According to RPBE//r2SCAN+rVV10, the reaction O-H* + Ta(NMe2)5 → O-Ta(NMe2)4* + HNMe2 (first ligand exchange) on a-SiO₂ at a surface coverage of 4.1 OH/nm² (slab area 1.45 nm² per cell) (remark: r2SCAN+rVV10 missed its lab check on barriers; a barrierless path may exist; a lower path may exist; one patch of a glass that a learned potential made) has a ΔE‡ relative to the adsorbed reactants of 0.02 eV, a TS energy relative to isolated reactants of 0.53 eV, a ΔE‡_rev (adsorbed products → TS) of 0.22 eV and an overall activation energy (maximum energy increase from any state to any later state, including desorption) of 0.53 eV.
According to transition-state theory on PBEsol with r2SCAN+rVV10's prefactor, an isolated Rh adatom at the B-type step (triangular microfacet) on Al(111) (remark: the same calculation in r2SCAN+rVV10 missed its lab check on barriers; the adatom is metastable, as it's lower once it enters or rearranges the surface; the prefactor is assumed, and may be tenfold off; only a scale, as the barrier is under 3 kT) has an exchange-mediated step-descent rate per path, 25 °C of 2.3e+12 s⁻¹, an exchange-mediated step-descent rate per path, 100 °C of 2.4e+12 s⁻¹, an exchange-mediated step-descent rate per path, 250 °C of 2.6e+12 s⁻¹ and an exchange-mediated step-descent rate per path, 400 °C of 2.6e+12 s⁻¹.
According to rev-vdW-DF2, an ordered monolayer of the phosphonic acid C7H9O3P (R-PO(OH)2 → RPO3H* + ½ H2, R = benzyl) on adsorbate-free Co(0001) surface (4.76 molecules per square nanometre, with 2 in the computational cell) (remark: this kind of calculation missed its lab check; such changes were mostly too negative) has a WF shift vs. uncoated substrate of -1.54 eV.
According to DD-PBE0 on HSE06 geometries, the complex formed by tungsten on the indium site and magnesium on the zinc site in ZnGaInO₄ [P2/m] (Ga and Zn ordered in rows, charge +2, spin 1/2, on the In site with 6 O at a mean 2.19 Å, about C1 symmetry, nucleus: In with 6 O at 2.13 to 2.29 Å, 3.35 Å from the atom with the most spin, mean of 2 alike) (remark: sensitive to the k-mesh) has a ¹¹⁵In nuclear quadrupole coupling constant of 166 MHz and a N↑ − N↓ in the atom's Voronoi cell of 0.015 electrons.
At the r2SCAN on HSE06 geometries level, chromium on the zirconium site in baddeleyite (ZrO₂) (charge +1, spin 1/2, about C1 symmetry, nucleus: O with 1 Cr at 1.78 Å and 2 Zr at 2.16 to 2.21 Å, 1.78 Å from the atom with the most spin) shows a ¹⁷O nuclear quadrupole coupling e²Qq/h of -3.53 MHz and a N↑ − N↓ in the atom's Voronoi cell of 0.023 electrons.
At the r2SCAN+rVV10 level, a 3-atom Re cluster on the clean TiSi₂ (C54) (001) surface (most stable horizontal arrangement) (remark: the flat form may be barely stable, or a saddle; the thin slab distorts; the surface is metastable, as it has a lower form) shows a smallest Re-Re separation within the cluster of 2.44 Å, a nearest-neighbor distance to a surface Si atom of 2.32 Å, a total Bader charge of the cluster of -2.49 e, a Hirshfeld-partitioned net spin moment on the supported cluster of 0.8 μ_B and a binding energy of the cluster to the surface, relative to the free cluster in the same frozen geometry (positive if bound) of 13.18 eV.
At the rev-vdW-DF2 level, the reaction Mo((CH3)3CN)2Cl2* + Si* → Mo((CH3)3CN)2Cl* + SiCl* on Mo(110) precovered with 11.4 Si per nm² (cell cross-section 1.75 nm^2) (remark: the surface itself rearranges) shows a Mo-Cl separation at the saddle point for the dissociating bond of 3.14 Å, a Cl-Si separation at the saddle point for the nascent bond of 2.28 Å, an abs(ν_imag) at the TS, rigid slab of 59 cm^-1, a net Bader charge on the adsorbate in the activated complex of -1.58 e and a ZPE difference between transition state and initial state of -0.01 eV.
According to RPBE//rev-vdW-DF2, cleavage of SiH₃CH₃* into SiH₂CH₃* and H* on CoSi(100) with Co/Si termination and 1.9 preadsorbed EtCp per nm² (cell cross-section 1.56 nm^2) (remark: the clean surface's cell may differ in width) has a coverage-induced shift of the transition-state energy from its clean-surface value, both relative to the gas phase of 0.22 eV.
At the RPBE//rev-vdW-DF2 level, the reaction Rh(CO)2* → Rh(CO)* + CO* on Al/Rh-terminated RhAl(110) precovered with 5.9 Al(CH3) per nm² (1.01 nm² cell) (remark: the saddle has no imaginary mode on a rigid slab) shows a forward barrier Ea,fwd, referenced to the adsorbed reactant of 0.59 eV and a coverage-induced shift of the transition-state energy from its clean-surface value, both relative to the gas phase of 0.49 eV.
At the r2SCAN + T-matrix and Boltzmann transport level, Nb on Ga's site in β-Ga2O3 [C2/m] (octahedral Ga site, charge +1, 1 unpaired electron, no free-carrier scattering, 1e20 defects/cm³) (remark: this method missed its lab check on dopants that give free carriers; the defect's scattering is probably a little low; leaves out scattering by the defect's spin or reorientation) shows an avg. phonon-defect relaxation rate 1/τ_def (f = 1.5 THz) of 0.68 ns⁻¹, an avg. phonon-defect relaxation rate 1/τ_def (f = 2 THz) of 4.0 ns⁻¹, an avg. phonon-defect relaxation rate 1/τ_def (f = 3 THz) of 54 ns⁻¹, an avg. phonon-defect relaxation rate 1/τ_def (f = 4 THz) of 45 ns⁻¹ and an avg. phonon-defect relaxation rate 1/τ_def (f = 6 THz) of 29 ns⁻¹.
At the r2SCAN ΔSCF on HSE06 geometries level, an O atom (bonded to 4 Al at 1.84 to 2.20 Å; 4.3 Å from the defect's centre; 3.1 Å into the amorphous Al2O3 from the interface at the Si face (0001) of 4H-SiC) at an O vacancy (charge +2; 5.3 Å into the amorphous Al2O3 from the interface at the C face (000-1) of 4H-SiC) in a stack of Al₂O₃ film on (0001)-oriented 4H-SiC (remark: atoms' shifts narrowly missed their lab check; one small model of the interface; includes a wider rearrangement of the stack; not converged with the cell's size) shows a ΔEB(O 1s) relative to the same atom in the defect-free system of 1.60 eV.
At the DFT (r2SCAN) level, interstitial Au in Ti3SiC2 [P63/mmc] shows an Au Bader charge of -1.70 e, a local magnetic moment on Au of 0 μ_B, a relaxation volume ΔV_rel of 16.2 Å3, a shortest gold-silicon distance of 2.32 Å and a shortest gold-titanium distance of 2.55 Å.
At the DFT-PBEsol level, the band of the Si-O stretch of O bonded to Hf and Si (mixed with the Hf-O stretch of O bonded to Hf and Si; one mode per cell) at the reacting site before the step O-H* + O-HfCl3* → (O)2HfCl2* + HCl (earlier: HfCl4 binds at O-H and loses Cl as HCl) on Si(100)-(2×1) with 0.5 ML OH and 0.5 ML H (one of each on every dimer, OH all on one side of the row) (supercell cross-section 1.2 nm²) (remark: not checked against measurements) shows an infrared intensity I⊥ (per cell, field perpendicular to the surface plane) of 61 km/mol.
According to DFT (r2SCAN), Mg in hcp Ru at the symmetric tilt grain boundary with boundary plane (202̄1) and rotation axis [12̄10] (solute on the Ru site 2.2 Å away from the interface plane, boundary area of 0.72 nm² per solute atom) (remark: this method missed its lab check) has a segregation energy relative to a substitutional site in bulk Ru (negative = favorable segregation) of -0.29 eV.
According to r2SCAN with semicore states, an O atom (bonded to 3 Ga at 1.81 to 1.93 Å) in indium gallium oxide (amorphous, 1 In per 5 Ga) (undefected host, quenched structure no. 8) (remark: such values missed their lab check; a learned potential made the glass) has an electric quadrupole coupling constant C_Q of the O-17 nucleus of 5.64 MHz.
According to LDA on r2SCAN+rVV10 geometries, Si dopant on the Hf site at the 180° (010) domain wall in orthorhombic Pca2_1 HfO₂ (tetragonal pattern conserved, polar layers in registry, ε_biax = -2% perpendicular to the polar axis, q = 0, defect at (0, 0, 0) in fractional coordinates of the non-polar parent cell, 52 Å² of wall per defect) (remark: not checked against measurements) has a magnitude of the defect energy difference between the two domains of 0.002 eV.
At the r2SCAN on HSE06 geometries level, the complex formed by silicon on the hafnium site and aluminum on the hafnium site in HfO₂ [Pca2₁] (charge 0, spin 1/2, about C1 symmetry, nucleus: O with 1 Al at 1.95 Å and 2 Hf at 2.25 to 2.41 Å, with the most spin) (remark: a lower, rearranged state exists; the electron may be partly the host's own; in a test radical the isotropic part was over 25% off the all-electron value) shows a ¹⁷O isotropic hyperfine coupling constant of -91.1 MHz and an A_dip(¹⁷O) (A∥ = A_iso + 2A_dip) of -109 MHz.
According to r2SCAN+rVV10, tantalum (110) surface, bare before adsorption, with 3.3 × 10¹⁴ O atoms/cm² adsorbed (0.92 nm^2 surface supercell) (remark: this method missed its lab check on level shifts) has a Φ of 4.49 eV and a work function change relative to the unmodified surface of -0.46 eV.
At the r2SCAN+rVV10 level, the etch step *Al + *OH + HI(g) → *Al-I + H2O(g) (HI turning OH into H2O) on amorphous Al₂O₃ surface with 7.2 OH nm⁻² (1.11 nm^2 surface supercell) (remark: one patch of a glass that a learned potential made; other bonds change too; the surface is metastable, as it has a lower form) shows a d(Al–I) of the new bond in the product of 2.54 Å.
At the PBEsol ΔSCF on r2SCAN+rVV10 geometries level, a surface Zn atom (bonded to 2 F and 2 O, and to O of the adsorbate; 1.0 Å below the adsorbate-free surface's top heavy atom) beside reacted hexafluoroacetylacetone (enol) (split into C5HF6O2 (on Zn) and H (on O)) on fluorinated ZnO(101̄0) (wurtzite) with F at 11.9 per nm² (areal coverage of 0.75 per square nanometer) (remark: its lab check passed, but had no case like this; the surface is metastable, as it has a lower form; other products may be lower) shows a ΔEB(Zn 2p3/2) relative to the substrate line of 0.32 eV.
According to transition-state theory on r2SCAN+rVV10 with PBEsol's prefactor, a single Mg adatom at a B step (with a triangular microfacet) of Rh(111) (remark: this method missed its lab check on barriers; the slab's magnetism may be an artefact) has a periphery-diffusion hopping rate per path along the foot of the step at 25 °C of 2e+08 s⁻¹, a periphery-diffusion hopping rate per path along the foot of the step at 100 °C of 1.3e+09 s⁻¹, a periphery-diffusion hopping rate per path along the foot of the step at 250 °C of 1.2e+10 s⁻¹ and a periphery-diffusion hopping rate per path along the foot of the step at 400 °C of 3.9e+10 s⁻¹.
At the hybrid DFT (HSE06) level, the complex formed by substitutional nitrogen and substitutional nitrogen in diamond-cubic Ge [Fd3̄m] (q=0, -3m (D3d) site symmetry, expt. lattice) (remark: the cell may be too small) shows a ⟨d(N–Ge)⟩ (other N of the defect pair, 3 neighbors, 64-site cell, 1 k-point) of 1.931 Å and an average distance between one of the two defect N atoms and 3 neighboring Ge atoms (64-site supercell, single k-point) of 1.931 Å.
According to transition-state theory on RPBE with r2SCAN+rVV10's prefactor, Ag/NiAl(110) (single adatom, bare surface) (remark: the same calculation in r2SCAN+rVV10 missed its lab check on barriers) has a k_hop,2 per path, second-easiest direction (T = 25 °C) of 1.4e+08 s⁻¹, a k_hop,2 per path, second-easiest direction (T = 100 °C) of 8.9e+08 s⁻¹, a k_hop,2 per path, second-easiest direction (T = 250 °C) of 7.3e+09 s⁻¹ and a k_hop,2 per path, second-easiest direction (T = 400 °C) of 2.4e+10 s⁻¹.
According to PBEsol (partly with r2SCAN force constants) + T-matrix and Boltzmann transport, Y on Si's site in 3C-SiC [F-43m] (charge +1, 2 unpaired electrons, no free-carrier scattering) (remark: the same calculation in r2SCAN missed its lab check on dopants that give free carriers; the defect's scattering is probably a little low; leaves out scattering by the defect's spin or reorientation; may not be converged in the phonon mesh; rough, as it's largely extrapolated to long waves; from a small supercell, whose images affect the defect strongly) has a lattice thermal conductivity at room temperature for a defect concentration of 1 × 10²¹ cm⁻³ of 45.0 W/m·K.